* tin ditelluride in P-3m1, (11-20) facet, slab thickness = 10.7 Å: rev-vdW-DF2 density of states within about 0.2 eV of the Fermi energy 0.728 states/eV per atom
* HfMoN in P4/nmm: sX-LDA density of states within about 0.2 eV of the Fermi energy 0.315 states/eV per atom
* ZrTa<sub>2</sub>WC<sub>4</sub>, (11-20) film, ~8 Å thick, outermost Ta replaced by Hf: HSE06 density of states within about 0.2 eV of the Fermi energy 0.287 states/eV per atom
* Ta<sub>3</sub>WRu<sub>2</sub>, (101) film, roughly 9 Å in thickness, a {310} face of the cubic parent, outermost ruthenium substituted with cobalt: r2SCAN density of states within about 0.2 eV of the Fermi energy 0.774 states/eV per atom, spin polarization near E<sub>F</sub> 3.40 %, maximum spin magnetic moment on a single atom 1.480 Bohr magnetons
* Zr<sub>3</sub>RhN in Cmcm, (110) facet, slab thickness = 12.5 Å: PBEsol density of states within about 0.2 eV of the Fermi energy 0.765 states/eV per atom
* TiMnSb in P4/nmm: WC density of states within about 0.2 eV of the Fermi energy 0.544 states/eV per atom, G<sub>H</sub> 47.41 GPa, modulus of elasticity (Hill average) 126.4 GPa, single-crystal elastic constant C11 209.3 GPa, single-crystal elastic constant C12 94.59 GPa, single-crystal elastic constant C13 73.51 GPa
* AuAg<sub>3</sub>In in R3m: LDA density of states within about 0.2 eV of the Fermi energy 0.283 states/eV per atom
* SrBiAs in Cmcm, (001) surface, 4.3 Å film: PBEsol (remark: doubtful) density of states within about 0.2 eV of the Fermi energy 0.939 states/eV per atom
* HfNb<sub>2</sub>CN<sub>2</sub> in I4mm, (110) facet, slab thickness = 11.1 Å: r2SCAN density of states within about 0.2 eV of the Fermi energy 0.250 states/eV per atom
* Sc2Ti2Sn2N in I4/mmm, (001) surface, 14.7 Å film: r2SCAN density of states within about 0.2 eV of the Fermi energy 0.714 states/eV per atom
* Sc<sub>2</sub>ZrGa<sub>2</sub>, (101) film, ~12 Å thick, indexed on the ordered crystal's axes, outermost Ga replaced by Al: HISS density of states within about 0.2 eV of the Fermi energy 0.669 states/eV per atom
* La<sub>2</sub>Pd<sub>2</sub>Ge in P4/mbm, (101) facet, slab thickness = 10.6 Å: HSE06 density of states within about 0.2 eV of the Fermi energy 0.393 states/eV per atom